| Formula | Space group | System | Theory | Remark | Result |
|---|---|---|---|---|---|
| Cs2GeP2 | Ibam | neutral O interstitial, 30-atom cell | HISS | - | calculated largest gap near E_F 2.280 eV; calculated energy gap between occupied and unoccupied states 2.280 eV |
| Ga₃PdNi₂Mg₃ | P-6, No. 174 | - | PBEsol+DMFT | - | maximum long-time d-shell magnetic moment in the paramagnetic phase 0.096 μ_B; maximum equal-time d-shell moment 0.958 μ_B; quasiparticle mass renormalization 1.123 |
| BiPtBa | P-6m2, No. 187 | cesium substitutional on barium, substituted fraction x = 1/8 | r2SCAN meta-GGA | - | a 4.715 Å; c-axis length 4.964 Å; average bond length at the dopant site (12 nearest neighbors) 3.792 Å; relative change in mean atomic volume 1.568 % |
| Mn₄CrW | F-43m, No. 216 | neutral chromium-on-tungsten antisite defect, 24-atom supercell, elemental reference states | MACE-MPA-0 (machine-learned potential) | doubtful: the cells may differ in a second way, such as a distortion that only some of them made, so their differences needn't come from the stated change | defect formation enthalpy ΔH_f 0.74 eV |